DFT results

gas-phase electron-impact dissociative ionization Co(C2H4) + e⁻ → C2H4⁺ + Co + 2e⁻ / r2SCAN-D4//ωB97X-D3(BJ) (remark: not checked against measurements; a ground state's spin is unsure) / reaction threshold energy from thermochemistry at 0 K 11.27 eV
the gas-phase ion-pair formation e⁻ + SnMe(OH)3 → SnMe(OH)2⁺ + OH⁻ + e⁻ / ωB97M-V//ωB97X-D3(BJ) (remark: not checked against measurements) / reaction threshold energy from thermochemistry at 0 K 9.42 eV
gas-phase ion-pair formation e⁻ + MoCl5(NHMe2) → MoCl5⁻ + HNMe2⁺ + e⁻ / B2GP-PLYP-D3(BJ)//ωB97X-D3(BJ) (remark: not checked against measurements) / reaction threshold energy from thermochemistry at 0 K 5.46 eV
gas-phase DEA channel SnCl(OH)3 + e⁻ → SnCl(OH)2 + OH⁻ / PBE0-D3(BJ)//ωB97X-D3(BJ) (remark: not checked against measurements) / reaction threshold energy from thermochemistry at 0 K 1.94 eV
the gas-phase ion-pair formation e⁻ + CrO2Br2 → CrOBr2⁺ + O⁻ + e⁻ / B2GP-PLYP-D3(BJ)//ωB97X-D3(BJ) (remark: not checked against measurements; the double hybrid and the other functionals disagree) / reaction threshold energy from thermochemistry at 0 K 15.26 eV
the gas-phase dissociative electron attachment e⁻ + SnH2Cl2 → SnH2Cl⁻ + Cl / r2SCAN-D4//ωB97X-D3(BJ) (remark: not checked against measurements) / reaction threshold energy from thermochemistry at 0 K 1.36 eV
gas-phase dissociative ionization e⁻ + TiCl3(acac) → TiCl2(acac)⁺ + Cl + 2 e⁻, acac: acetylacetonato / ωB97M-V//ωB97X-D3(BJ) (remark: not checked against measurements) / reaction threshold energy from thermochemistry at 0 K 9.92 eV
gas-phase dissociative electron attachment e⁻ + AlMe2(OtBu) → AlMe(OtBu) + CH3⁻ / ωB97M-V//ωB97X-D3(BJ) (remark: not checked against measurements) / reaction threshold energy from thermochemistry at 0 K 3.58 eV
the gas-phase dissociative electron attachment e⁻ + SeMe(NCO) → Se(NCO) + CH3⁻ / ωB97M-V//ωB97X-D3(BJ) (remark: not checked against measurements) / reaction threshold energy from thermochemistry at 0 K 2.52 eV
electron-induced cleavage of a free TeCl(SH) molecule into neutral TeCl, the SH⁺ fragment ion and 2 outgoing electrons / PBE0-D3(BJ)//ωB97X-D3(BJ) (remark: not checked against measurements) / reaction threshold energy from thermochemistry at 0 K 12.63 eV
electron-impact dissociative attachment of BHFCl gas forming BHCl and F⁻ / B2GP-PLYP-D3(BJ)//ωB97X-D3(BJ) (remark: not checked against measurements) / reaction threshold energy from thermochemistry at 0 K 3.81 eV
gas-phase dissociative ionization e⁻ + AlMe(NiPr2) → Al(NiPr2)⁺ + CH3 + 2 e⁻ / r2SCAN-D4//ωB97X-D3(BJ) (remark: not checked against measurements) / reaction threshold energy from thermochemistry at 0 K 8.87 eV